Calculated properties

SrPdPt2O6 (Cmmm) / HSE06+SOC / undoped conductivity over relaxation time (900 K): 0.00038 ×10¹⁸ per Ω m s